crystal, symmetry, system, functional, bulk modulus [GPa]
W4Cr9, R-3m, -, DFT (PBEsol), 294
Hg3Zn4Te7, "Cm, monoclinic", -, SevenNet-l3i5 (machine-learned potential), 39
Sc2TaC2, C2/c, -, hybrid DFT (HSE06), 154
Y2InGaC2O2, P3m1, -, DFT (r2SCAN), 146
InSeS, "C2/m, monoclinic", -, PET-MAD-S 1.6+D3(BJ) (machine-learned potential), 46
K2NaBi, P63/mmc, -, PET-MAD-S 1.6 (machine-learned potential), 12
Sc4PdPt2Ga, "R-3m, rhombohedral", -, MACE-MPA-0 (machine-learned potential), 108
SrPtSb, "P6_3/mmc, hexagonal", -, SevenNet-0 (machine-learned potential), 65
Nb2GaC, "R3m, rhombohedral", -, DFT (PBEsol), 192
Mg2NbN3, "C2/c, monoclinic", -, DFT (r2SCAN), 155
Sc3PtNi2, "P4/mmm, tetragonal", -, DFT (r2SCAN), 126
MgMnRh2, Fm-3m, on the lattice of MgTaRh2, DFT (r2SCAN), 108
Pd5Pt, P-62m, -, DFT (PBEsol), 216
Sb4Te2S, "R-3m, rhombohedral", -, r2SCAN+D3(BJ), 31
ScAg2AsS4, "P2/m, monoclinic", -, DFT (PBEsol), 87
BaAlO3, Pm-3m, on the lattice of BaInO3, DFT (LDA), 52